Computed values

Within PET-OMat-S (machine-learned potential), lanthanum nickel iron silicide (La2NiFeSi4) [Amm2, #38] is found to have a lowest zone-centre optic mode frequency (negative when imaginary) of 104.8 cm-1.

Within PET-OMAD-S (machine-learned potential), Ag2CdGeS3Te [Pm, #6] is found to have a maximum zone-centre vibrational frequency of the computational cell of 379.3 cm-1 and a ΔE vs. Cm order of 6.226 meV/atom.

HfS2 [P63/mmc] (on the lattice of TiS2) was studied in r²SCAN+D3(BJ), where its median optical transition energy E_med equals 4.620 eV.

zinc gallium selenide (Zn3Ga2Se6) [R3, #146] (-1% biaxial strain in the (10-10) plane) was studied in PBEsol, where its theoretical band gap equals 1.18 eV.

Within r²SCAN, RbLiIrF6 [P312] (remark: doubtful: the run may have ended in a false, metastable or unconverged electronic or spin state) is found to have an enthalpy of formation of -2.37 eV/atom.

Within PBEsol, ordered Al0.5Ga0.5NbO4 [Cm, #8] (remark: doubtful: two programs disagree under PBEsol) is found to have a hole eff. mass (directional harmonic avg.) of 2.720 m₀.

In2Al4As5Bi [P3m1] (-1.5% biaxial strain in the (0001) plane) was studied in HSE06, where its volume per atom equals 25.5 Å3/atom.

TiMo15 intermetallic [Pm-3m, #221] was studied in PET-OMAD-S (machine-learned potential), where its longitudinal wave speed cL in a polycrystal equals 6.029 km/s, its isotropic aggregate VS equals 2.972 km/s and its ΘD (elastic) equals 400.1 K.

ZnAl4As4S [R3m, #160] was studied in DSH, where its theoretical direct band gap equals 2.527 eV.

L12 Pd3Sn [Pm-3m] (-1.5% biaxial strain in the (111) plane) was studied in AK13, where its reflectance at 589 nm equals 68.33 %, its refractive index at 589 nm equals 2.793, its k at 589 nm equals 4.571, its refractive index at 193 nm equals 1.362 and its k at 193 nm equals 1.658.

Within r²SCAN, LaIrAl6 intermetallic [P4/mmm, #123] is found to have a N(E) within ~0.2 eV of EF of 0.329 states/eV per atom.

C16H10HgN4S4 [C2, #5] (-2.4% biaxial strain in the (001) plane) was studied in r²SCAN+D3(BJ), where its electron effective mass equals 0.67 m₀.

When unstrained BeO (P63mc) is measured, the band gap is 10.59 eV (ground-state structure, not zinc-blende; at Γ). wurtzite BeO [P63mc] (-2.4% uniaxial strain along [1-100]) was studied in HSE12s, where its theoretical direct band gap equals 10.13 eV.

Within HSE06, LaAuTe2 [Pnnm] is found to have a theoretical band gap of 2.00 eV.

Within r²SCAN, C7H7N5O2S [P-1, #2] (at 3 GPa) is found to have a theoretical direct band gap of 3.782 eV.

MgCd3Te4 [Pmm2] was studied in r²SCAN, where its ΔE vs. I-42m order equals -0.196 meV/atom.

B2Al4Sb3As3 [P3m1] was studied in r²SCAN (remark: doubtful: the gap is so narrow that the bands may be inverted), where its electron effective mass equals 0.16 m₀.

palladium boride (Pd2B) [Pnnm, #58] (+1.5% biaxial strain in the (001) plane) was studied in PBEsol, where its N(E) within ~0.2 eV of EF equals 0.270 states/eV per atom, its ΔE vs. the undeformed cell equals 4.535 meV/atom and its ⟨σ∥⟩ (tension positive) equals 3.877 GPa.

ordered In0.8Al0.2P [I-4m2, #119] was studied in HLE16, where its electron effective mass equals 0.13 m₀.

Within HSE06, calcium niobium vanadium oxide (CaNbVO6) [P1, #1] is found to have an E_onset (α = 10 μm⁻¹) of 4.174 eV, a reflectance at 589 nm of 13.75 %, a refractive index at 589 nm of 2.179, a k at 589 nm of 0.000, a refractive index at 193 nm of 2.622 and a k at 193 nm of 0.792.

Within r²SCAN-L, V3Ir3Ge2Si [P-62m, #189] (on the lattice of Nb3Ir3Ge2Si) is found to have a magnetic moment per atom of 0.64 μB/atom.

barium strontium rhodium oxide (BaSr2RhO5) [Immm, #71] was studied in PET-MAD-S 1.6 (machine-learned potential), where its lowest zone-centre optic mode frequency (negative when imaginary) equals 50.10 cm-1.

V2Pt3 [Immm] was studied in PBEsol, where its volume per atom equals 14.1 Å3/atom.

Within GFN1-xTB (tight binding), Cu8Al intermetallic [I4/mmm, #139] is found to have an elastic stiffness coefficient c44 of 15.99 GPa, a Poisson's ratio νH in the Hill approximation of 0.416, a longitudinal wave speed cL in a polycrystal of 3.274 km/s, an isotropic aggregate VS of 1.244 km/s and a ΘD (elastic) of 172.3 K.